{"formula": "KTlH2F4", "sg": "No. 97", "xc": "DD-r2SCANH+SOC", "theoretical smallest direct gap [eV]": 8.281}
{"formula": "ordered InP0.6As0.4", "sg": "No. 5", "xc": "HISS", "volume [Å³ per atom]": 26}
{"formula": "ScRhNiZn", "sg": "F-43m", "xc": "DFT-PBEsol", "formation energy [eV per atom]": -0.6}
{"formula": "ScCdAlO4", "sg": "No. 160", "xc": "DFT (r2SCAN)", "formation energy [eV per atom]": -2.8}
{"formula": "RhCu5", "sg": "No. 65", "xc": "hybrid DFT (HSE06)", "formation energy [eV per atom]": 0.0}
{"formula": "KLiPdCl6", "sg": "No. 149", "case": "(11-20) plane strained biaxially by -0.8%", "xc": "DFT (r2SCAN)", "energy relative to the unstrained cell [meV/atom]": 0.264, "mean in-plane stress, positive in tension [GPa]": -0.197}
{"formula": "BaCaAg4S4", "sg": "No. 12", "xc": "DFT-PBEsol", "formation energy [eV per atom]": -0.9}
{"formula": "Ni2Au", "sg": "No. 139", "xc": "PET-OMat-S (machine-learned potential)", "shear modulus (Hill average) [GPa]": 46.91, "Young's modulus (Hill average) [GPa]": 128.9, "elastic constant C11 [GPa]": 221.8, "elastic constant C12 [GPa]": 146.3, "elastic constant C13 [GPa]": 161.2, "elastic constant C33 [GPa]": 174.2}
{"formula": "Al3BAs3Sb", "sg": "P3m1", "xc": "OFR2", "formation energy [eV per atom]": -0.1}
{"formula": "PtPdAgIn", "sg": "No. 47", "xc": "rMS-RPBEl", "formation energy [eV per atom]": -0.4}
{"formula": "NaPtPS2O2", "sg": "No. 46", "xc": "DFT (r2SCAN)", "mean distance from O to its 2 nearest neighbours [Å]": 1.833}
{"formula": "CaAcGaO4", "sg": "No. 107", "xc": "TASK", "electron effective mass [electron masses]": 0.58}
{"formula": "CuZnHgBTe4", "sg": "I-4", "xc": "DFT-PBEsol", "lowest optical phonon at the zone centre (negative if imaginary) [cm⁻¹]": 37.16}
{"formula": "B4P3Sb", "sg": "No. 156", "xc": "DFT-PBEsol", "remark": "without LO-TO splitting", "highest zone-center phonon [cm⁻¹]": 790}
{"formula": "Hf2ZrN", "sg": "No. 65", "xc": "DFT-PBEsol", "density of states within about 0.2 eV of the Fermi level [states/eV per atom]": 0.445, "mean Fermi velocity [10⁵ m/s]": 3.926, "shear modulus (Hill average) [GPa]": 72.38, "Young's modulus (Hill average) [GPa]": 186.2, "Poisson's ratio (Hill average)": 0.286, "longitudinal speed of sound in a polycrystal [km/s]": 4.651}
{"formula": "CaGa2Bi2O7", "sg": "No. 155", "xc": "r2SCAN+D3(BJ)", "theoretical band gap [eV]": 3.6}